La3BiSe6 [Cmc21]
functional: r2SCAN meta-GGA
formation energy: -1.8 eV atom⁻¹

ScIr3B2 [P6/mmm]
functional: DFT (PBEsol)
formation energy: -0.6 eV atom⁻¹